DFT results

compound  symmetry  method  calculated E_g (direct) [eV]
carbon diselenide  P4₂/mnm  optPBE-vdW  2.228